Computed values

compound	symmetry	functional	result
orthorhombic CoMo5Nb6	Immm	r2SCAN meta-GGA	mean Bader charge (Nb) 0.63 e; mean Bader charge (Mo) -0.61 e; mean Bader charge (Co) -0.77 e
HfAgZn	P4/nmm	r2SCAN meta-GGA	mean Bader charge (Ag) -0.22 e; mean Bader charge (Zn) -0.34 e
monoclinic SnNpK2Cl8	P2/m	r2SCAN+U	mean Bader charge (K) 0.87 e; mean Bader charge (Np) 2.37 e; mean Bader charge (Sn) 1.39 e; mean Bader charge (Cl) -0.69 e
Rb2SeBr4Cl2	I4/mmm	r2SCAN+rVV10	mean Bader charge (Rb) 0.87 e; mean Bader charge (Se) 1.00 e; mean Bader charge (Br) -0.43 e; mean Bader charge (Cl) -0.52 e
tetragonal Au3CaSi	P4/nmm	r2SCAN meta-GGA	mean Bader charge (Ca) 1.51 e; mean Bader charge (Au) -0.79 e; mean Bader charge (Si) 0.85 e
orthorhombic ZnCaP14	Pnma	r2SCAN meta-GGA	mean Bader charge (Ca) 1.51 e; mean Bader charge (Zn) 0.66 e; mean Bader charge (P) -0.15 e
tetragonal AgRh2Ca4	I4/mmm	r2SCAN meta-GGA	mean Bader charge (Ca) 1.26 e; mean Bader charge (Rh) -1.84 e; mean Bader charge (Ag) -1.36 e
tetragonal Ru3FeZr4	P4/mmm	r2SCAN meta-GGA	mean Bader charge (Zr) 1.48 e; mean Bader charge (Fe) -1.22 e; mean Bader charge (Ru) -1.56 e
Ca8SnGe2	C2/m	r2SCAN meta-GGA	mean Bader charge (Ca) 1.09 e; mean Bader charge (Sn) -3.07 e; mean Bader charge (Ge) -2.84 e
monoclinic Y3Fe4CmO12	Pm	r2SCAN+U	mean Bader charge (Y) 2.24 e; mean Bader charge (Fe) 1.89 e; mean Bader charge (Cm) 2.12 e; mean Bader charge (O) -1.37 e
tetragonal RbCsBr2	P4/mmm	r2SCAN+rVV10	mean Bader charge (Cs) 0.82 e; mean Bader charge (Rb) 0.85 e; mean Bader charge (Br) -0.84 e
trigonal WTiMnO6	P-31c	r2SCAN+U	mean Bader charge (Mn) 1.65 e; mean Bader charge (Ti) 2.37 e; mean Bader charge (W) 3.19 e; mean Bader charge (O) -1.20 e
hexagonal Zn4OF6	P6_3mc	r2SCAN meta-GGA	mean Bader charge (Zn) 1.48 e; mean Bader charge (O) -1.20 e; mean Bader charge (F) -0.78 e
cubic Sn3PbTe4	Pm-3m	r2SCAN+rVV10	mean Bader charge (Pb) 0.74 e; mean Bader charge (Sn) 0.69 e; mean Bader charge (Te) -0.70 e
monoclinic VTiNaF6	C2/c	r2SCAN+U	mean Bader charge (Na) 0.92 e; mean Bader charge (Ti) 2.20 e; mean Bader charge (V) 1.62 e; mean Bader charge (F) -0.79 e
monoclinic PdSc2Ge2	C2/m	r2SCAN meta-GGA	mean Bader charge (Sc) 1.54 e; mean Bader charge (Pd) -0.98 e; mean Bader charge (Ge) -1.05 e
tetragonal PtRhRu	I4mm	r2SCAN meta-GGA	mean Bader charge (Ru) 0.30 e; mean Bader charge (Rh) 0.01 e; mean Bader charge (Pt) -0.31 e
triclinic TiZrCa2Si2O10	P-1	r2SCAN meta-GGA	mean Bader charge (Ca) 1.64 e; mean Bader charge (Zr) 2.74 e; mean Bader charge (Ti) 2.39 e; mean Bader charge (Si) 3.31 e; mean Bader charge (O) -1.50 e
hexagonal In3IrSc3Si2	P-62m	r2SCAN meta-GGA	mean Bader charge (Sc) 1.53 e; mean Bader charge (Ir) -1.85 e; mean Bader charge (In) 0.10 e; mean Bader charge (Si) -1.52 e
triclinic IrBaO4	P-1	r2SCAN meta-GGA	mean Bader charge (Ba) 1.67 e; mean Bader charge (Ir) 2.17 e; mean Bader charge (O) -0.96 e
tetragonal Ir9FeSc2	P4/mmm	r2SCAN meta-GGA	mean Bader charge (Sc) 1.64 e; mean Bader charge (Fe) 0.92 e; mean Bader charge (Ir) -0.47 e
4Hb-TaS2	-	r2SCAN+rVV10	mean Bader charge (Ta) 1.91 e; mean Bader charge (S) -0.95 e
tetragonal Cu2Pt9W	P4/mmm	r2SCAN meta-GGA	mean Bader charge (W) 1.46 e; mean Bader charge (Pt) -0.27 e; mean Bader charge (Cu) 0.47 e
tetragonal PtHgCs2Cl6	I4/mmm	r2SCAN+rVV10	mean Bader charge (Cs) 0.89 e; mean Bader charge (Hg) 0.83 e; mean Bader charge (Pt) 0.66 e; mean Bader charge (Cl) -0.54 e